DFT results

Task: estimate the HSE06 hybrid DFT result for rhombohedral CdZn₄S₃Te₂ in R3m (-1.5% equibiaxial strain in (11-20)) (remark: without LO-TO splitting).
Answer: ω_max(Γ) 338 cm-1